First-principles data

* rutile GeO$_2$ [P4$_2$/mnm], N–N complex (NO–NO), charge -1, spin 1/2, about C1 symmetry, nucleus: Ge with 5 O at 1.89 to 1.90 Å and 1 N at 1.92 Å, 1.92 Å from the atom with the most spin: r2SCAN on HSE06 geometries germanium-73 quadrupole coupling constant (QCC) -16.6 MHz, net spin within the atom's Voronoi cell -0.007 electrons